Calculated properties

| Crystal | Symmetry | System | Method | Remark | Atomic volume [Å3/atom] |
|---|---|---|---|---|---|
| tetragonal BeMnSe₂ | I4̄2d | - | BEEF-vdW | not the ground state | 21.5 |
| rhombohedral Cl₆KNaSr₂ | R3 | (101̄0) in-plane biaxial strain of -0.8% | GGA-PBEsol | - | 30.2 |